Simulation summary

r2SCAN meta-GGA run on GdHSe (P-6m2) finished: calculated density = 7.63 g/cm³, decomposition energy ΔE_d (compound minus competing phases) = -103 meV per atom, E_coh = 4.60 eV atom⁻¹